| formula | symmetry | case | functional | remark | result |
|---|---|---|---|---|---|
| MoP | P-6m2 | Cr on Mo's site, rich limits set by the pure elements or spontaneous vacancies, ignoring other compounds | r2SCAN meta-GGA | not checked against measurements | solution energy (Mo-rich, Cr from bulk Cr) 0.88 eV; solution energy (P-rich, Cr from bulk Cr) -0.53 eV |
| N3Nb4 | I4/mmm, #139 | Zn_{N} defect, most stable of the symmetry-inequivalent sites | r2SCAN meta-GGA | not checked against measurements | solution energy (against bulk Zn and N2) 6.39 eV |
| TiB2 | P6/mmm | N trapped at a vacancy of Ti, N next to 2 B, including the vacancy's formation, N taken from N2 gas, removed Ti referred to the pure element | r2SCAN+rVV10 on rescaled r2SCAN geometries | not checked against measurements | solution energy (without zero-point energy) 7.97 eV; solution energy (with zero-point energy from r2SCAN) 7.99 eV |
| IrO2 (iridium(IV) oxide) | P42/mnm, #136 | C_{i} defect, energetically preferred site, relative to C in diamond | r2SCAN+rVV10 on rescaled r2SCAN geometries | not checked against measurements | solution energy (without zero-point energy) 3.94 eV |
| WSi2 (tungsten silicide) | I4/mmm, #139 | S bound to the W vacancy, S coordination: 5 Si, incl. E_f(V_W) vs. elemental W, S source: H2S, H2 released | PBEsol on rescaled r2SCAN geometries | not checked against measurements; vacancy energies converge slowly with the cell's size in this crystal | solution energy (without zero-point energy) 4.93 eV; solution energy (with zero-point energy from r2SCAN) 4.85 eV |
| an extra Sc atom in organosilicate glass (SiCOH) with one methyl group to each Si | - | charge 0, mean over cells' lowest sites | r2SCAN meta-GGA | not checked against measurements; the glass is a bond-switching model | solution energy (against bulk Sc) 1.34 eV; solution energy (against a free Sc atom) -2.67 eV |
| RuAl (ruthenium monoaluminide) | Pm-3m, #221 | Ir_{Al} defect | optB86b-vdW on r2SCAN geometries | not checked against measurements | solution energy (against bulk Ir and bulk Al) 2.13 eV |
| V2AlC (vanadium aluminium carbide) | P63/mmc, #194 | Pd_{C} defect | optB86b-vdW on r2SCAN geometries | not checked against measurements | solution energy (against bulk Pd and diamond) 5.80 eV |
| one Sr interstitial in phosphorus-doped silica glass with one P per eight Si | - | charge +2, Fermi level at the gap centre, ⟨lowest-energy site⟩ averaged over the simulation cells | HSE06 on r2SCAN geometries | not checked against measurements; the glass is a bond-switching model | solution energy (against a free Sr atom) -4.91 eV |
| MoC (molybdenum monocarbide) | P-6m2, #187 | Os_{C} defect, rich limits from the elemental reference phases or the onset of spontaneous vacancy formation, neglecting secondary compound phases | PBEsol on r2SCAN geometries | not checked against measurements | solution energy (Mo-rich, Os from bulk Os) 7.15 eV; solution energy (C-rich, Os from bulk Os) 7.60 eV |
| single Ir interstitial in amorphous SiO2 containing one OH group for every six Si atoms | - | charge -1, Fermi level at the gap centre, ⟨lowest-energy site⟩ averaged over the simulation cells | DD-PBE0 on r2SCAN geometries | not checked against measurements; the glass is a bond-switching model | solution energy (against a free Ir atom) -0.46 eV |
| Al3Ni2 | P-3m1, #164 | Hf_{Ni} defect, rich limits from the elemental reference phases or the onset of spontaneous vacancy formation, neglecting secondary compound phases | r2SCAN meta-GGA | not checked against measurements; may not be converged with the cell's size | solution energy (Ni-rich, Hf from bulk Hf) 4.09 eV; solution energy (Al-rich, Hf from bulk Hf) 2.49 eV |
| TiAlN2 | I41/amd | Os on Al's site, an ordered alloy | optB86b-vdW on r2SCAN geometries | not checked against measurements | solution energy (against bulk Os and bulk Al) 3.88 eV |
| CoSi2 (cobalt disilicide) | Fm-3m, #225 | B bound to the Co vacancy, B coordination: 8 Si, incl. E_f(V_Co) vs. elemental Co, B source: B2H6, H2 released | r2SCAN meta-GGA | not checked against measurements | solution energy (without zero-point energy) 1.52 eV; solution energy (with zero-point energy) 1.16 eV |
| NiSi2 (nickel disilicide) | Fm-3m, #225 | vanadium interstitial | RPBE on r2SCAN geometries | not checked against measurements | solution energy (against bulk V) -0.50 eV |
| Ta2N | P-31m | Ir on N's site, the lowest of the inequivalent sites | r2SCAN meta-GGA | not checked against measurements | solution energy (against bulk Ir and N2) 7.21 eV |
| TiSi2 (titanium disilicide) | Fddd, #70 | Y_{Si} defect | RPBE on r2SCAN geometries | not checked against measurements | solution energy (against bulk Y and bulk Si) 2.26 eV |
| PtAl2 (platinum dialuminide) | Fm-3m, #225 | Cr_{Pt} defect | PBEsol on r2SCAN geometries | not checked against measurements | solution energy (against bulk Cr and bulk Pt) 4.33 eV |
| Nb2N (niobium subnitride) | P-31m, #162 | Ca_{Nb} defect | RPBE on r2SCAN geometries | not checked against measurements | solution energy (against bulk Ca and bulk Nb) 1.68 eV |
| amorphous Hf2Si2O5N2 network | - | one Ar atom, site of lowest insertion energy in one supercell, nearest atom of the unperturbed glass 2.4 Å from its center, tightest contact Ar–O 2.75 Å | r2SCAN on r2SCAN+rVV10 geometries | not checked against measurements; a learned potential made the glass; the energy may include a settling of the glass | solution energy (from the free gas, negative if bound) 0.62 eV |
| Ag dissolved interstitially in low-k organosilicate glass (SiCOH) with two CH3 groups for every three Si | - | charge +2, Fermi level at the gap centre, ⟨lowest-energy site⟩ averaged over the simulation cells | HSE06 on r2SCAN geometries | not checked against measurements; the glass is a bond-switching model; this method may prefer other sites | solution energy (against a free Ag atom) 3.39 eV |
| Ni3Si (trinickel silicide) | Pm-3m, #221 | Ar bound to the Ni vacancy, Ar (neighbours: 11 Ni, 1 Si), one Si shifted to an Ni site, energy incl. vacancy formation, Ar referenced to gaseous Ar, removed Ni to the pure element | r2SCAN+rVV10 on rescaled r2SCAN geometries | not checked against measurements | solution energy (without zero-point energy) 8.67 eV; solution energy (with zero-point energy from r2SCAN) 8.71 eV |
| HfN | Fm-3m | Sn on N's site | PBEsol on r2SCAN geometries | not checked against measurements | solution energy (against bulk Sn and N2) 10.82 eV |
| AuAl2 | Fm-3m | Ru on Au's site, rich limits set by the pure elements or spontaneous vacancies, ignoring other compounds | r2SCAN meta-GGA | not checked against measurements | solution energy (Au-rich, Ru from bulk Ru) 0.33 eV; solution energy (Al-rich, Ru from bulk Ru) -1.12 eV |
| one Pt atom dissolved in the fluorosilicate dielectric (SiOF) with 7% F | - | charge +1, Fermi level at the gap centre, ⟨lowest-energy site⟩ averaged over the simulation cells | r2SCAN meta-GGA | not checked against measurements; the glass is a bond-switching model | solution energy (against bulk Pt) 4.63 eV; solution energy (against a free Pt atom) -1.04 eV |
| Mn interstitial in a-HfSiO4 | - | charge +1, Fermi level at the gap centre, ⟨lowest-energy site⟩ averaged over the simulation cells | r2SCAN meta-GGA | not checked against measurements; a learned potential made the glass; charge or spin leaves the guest in some cells | solution energy (against bulk Mn) 0.27 eV; solution energy (against a free Mn atom) -2.95 eV |
| Ni3Al (trinickel aluminide) | Pm-3m, #221 | Br bound to the Al vacancy, Br adjacent to 12 Ni, relative to the defect-free crystal and gas-phase Br2, pure Al as reservoir for the removed Al | r2SCAN meta-GGA | not checked against measurements; run without spin, though r2SCAN would give the crystal moments | solution energy (without zero-point energy) 4.33 eV; solution energy (with zero-point energy) 4.33 eV |
| an extra Ru atom in amorphous CaMgSi2O6 | - | charge +4, Fermi level at mid-gap, mean over cells' lowest sites | DD-PBE0 on r2SCAN geometries | not checked against measurements; a learned potential made the glass | solution energy (against a free Ru atom) -0.83 eV |
| Hf (hafnium metal) | P63/mmc, #194 | Sc_{Hf} defect | optB86b-vdW on r2SCAN geometries | not checked against measurements | solution energy (against bulk Sc) -0.12 eV |
| MoN (molybdenum mononitride) | Pnma, #62 | Pt_{N} defect, rich limits from the elemental reference phases or the onset of spontaneous vacancy formation, neglecting secondary compound phases | r2SCAN meta-GGA | not checked against measurements; the perfect host can distort, which makes this less sure | solution energy (Mo-rich, Pt from bulk Pt) 5.12 eV; solution energy (N-rich, Pt from bulk Pt) 6.14 eV |
| N3Ta4 | I4/mmm, #139 | Ca_{Ta} defect, rocksalt superstructure with ordered vacancies, minimum over the inequivalent sites | r2SCAN meta-GGA | not checked against measurements; the ideal crystal is unstable in this method | solution energy (against bulk Ca and bulk Ta) -0.19 eV |
| NbSi2 (niobium disilicide) | P6222, #180 | B bound to the Nb vacancy, B adjacent to 4 Si, counting the cost of creating the vacancy, α-rhombohedral boron as B source, pure Nb as sink for the removed atom | RPBE on rescaled r2SCAN geometries | not checked against measurements | solution energy (without zero-point energy) 4.08 eV |